- InPt4PdGe (space group #123): r2SCAN n(Pd 4d) per atom summed over filled states 9.3, mean energy of the filled palladium 4d states measured from the Fermi level -2.61 eV, n(Pt 5d) per atom summed over filled states 9.0, mean energy of the filled platinum 5d states measured from the Fermi level -3.04 eV, n(In 5s) per atom summed over filled states 1.1, mean energy of the filled indium 5s states measured from the Fermi level -6.47 eV
- Rh2PtZn8 (space group Immm): r2SCAN calculated band gap 0.00 eV
- CaHfSe3 (space group P63/mmc): r2SCAN+rVV10 λ at the reflectance dip 740 nm, reflectance at the local minimum of the reflection spectrum 25 %
- MgRh4Si6 (space group I-42m): r2SCAN reflectance (λ = 450 nm) 38 %, reflectance (λ = 550 nm) 40 %, reflectance (λ = 633 nm) 40 %, reflectance (λ = 650 nm) 39 %
- UCs2As2O9 (space group #59): r2SCAN mh* along b 8.2 m0, hole effective mass along the a axis 17 m0, hole effective mass along the c axis 20 m0
- MoAlIn2O6 (space group #146): r2SCAN+U valence-band hole effective mass within the ab plane 4.2 m0, hole effective mass along the c axis 4.8 m0
- nickel(III) sulfide (space group #148): r2SCAN enthalpy of formation -0.38 eV/atom
- CsFeBP2O9H (space group #14): r2SCAN+U single-crystal elastic constant C46 21.6 GPa
- CsCl-type barium telluride: r2SCAN+rVV10 average Ba Bader charge 1.38 e, average Te Bader charge -1.38 e
- Mo3Y2Ge4 (space group #14): r2SCAN volume 17.7 Å³ per atom
- Hf2CoCuGe2 (space group P3m1): r2SCAN plasma frequency 1.14 eV, vF,rms 2.53 ×10⁵ m/s, electrical resistivity times electron MFP 138 ×10⁻¹⁶ Ω m², lowest free-carrier plasma energy 0.72 eV, maximum plasma frequency 1.30 eV, product of resistivity and electron mean free path along the most favourable axis 119 ×10⁻¹⁶ Ω m²
- HfPbCl6 (space group #163): r2SCAN+rVV10 average Pb Bader charge 1.36 e, average Hf Bader charge 2.49 e, average Cl Bader charge -0.64 e